formula	symmetry	theory	calculated energy gap [eV]
RbSCN	R3m, No. 160	HSE06	5.2
Au2P3	C2/m, No. 12	HSE06 with spin-orbit coupling	0.0
CdGeO3	P-31c	HSE06	3.2
alpha-Ca(BH4)2	Fddd, No. 70	HSE06	6.3
Ba2BN2Cl	R-3m, No. 166	HSE06	3.4
BaHgS2	R-3m, No. 166	r2SCAN+rVV10	2.6
Li3AgTe2	P-4m2, No. 115	HSE06	2.6
Cd5Te4Cl2	R3m, No. 160	G0W0 with spin-orbit coupling	1.7
Sr2GeTeSe3	Ama2, No. 40	HSE06	2.3
Cd3O2S	Cmc21, No. 36	HSE06	1.5
Ag5BrF4	R-3m, No. 166	r2SCAN+rVV10	0.0
Ga3(NH3)2Cl7	P1	r2SCAN+D4	4.1
RbPbSb	Imm2, No. 44	HSE06	0.7
KScTe2	R3m, No. 160	r2SCAN+rVV10	1.1
CaPt2P2	I4/mmm	r2SCAN	0.0
Zr2NbO2N3	Cmcm, No. 63	HSE06	2.4